When the (100) surface plane of Ac₂Cu₂O₅ (space group No. 12) (12.7 Å film) is calculated with HISS, the theoretical E_gap is 0.00 eV. We ran HISS+SOC on InSb₃S₆ (space group No. 11) and found that its theoretical E_gap is 1.23 eV. We ran DFT-PBEsol on a (001) film of Rh2Ni3 (about 13 Å thick ({110} on the underlying cubic axes), with Co for the outermost Ni) and found that its theoretical E_gap is 0.00 eV. We ran DFT (LDA) on Sn₂HgSeTe₂ (space group No. 5) and found that its theoretical E_gap is 0.00 eV.